Simulation summary

Compound & Space group & System & Method & Result \\
\hline
rhombohedral Pd3Se4 & No. 166 & substitutional S on the Se site (SSe) (site 1 of 2), 1 in 16 & r2SCAN+D3(BJ) & substitutional energy 0.1 eV \\
Pt2Se3Te & P2/m & neutral Te vacancy, 24-atom cell, from the pure elements & optB88-vdW & E_f 1.8 eV \\
monoclinic Hf2ZrNi2Si3 & No. 12 & substitutional Ga on the Si site (GaSi) (next to 1 Hf, 3 Ni, 1 Si and 4 Zr), 16.7% Ga & DFT-PBEsol & electronic DOS in a window of about ±0.4 eV centered on the Fermi energy 0.598 states/eV per atom \\
Ta3NbMn2 & - & (110) film, about 9 Å thick ({110} on the underlying cubic axes), with Ti for the outermost Mn & hybrid DFT (HSE06) & vacuum work function 5.0 eV \\
monoclinic Mg2AgInSe4 & No. 8 & (010)-oriented surface, 4.3 Å film & DFT (r2SCAN) & electron affinity χ 3.7 eV \\
GaAl2P2Sb & I-4m2 & (100) surface, 10.0 Å film & DFT-PBEsol & electron affinity χ 4.6 eV \\
tetragonal Rb5Hg19 & No. 87 & neutral Rb vacancy (VRb) (17-fold site), 24-atom cell & v2-sregTM & electronic DOS in a window of about ±0.4 eV centered on the Fermi energy 0.343 states/eV per atom \\
rhombohedral Ge6SnSe8 & No. 148 & two-dimensional crystal, 1 layer & DFT (r2SCAN) & electron effective mass m* 0.38 m0 \\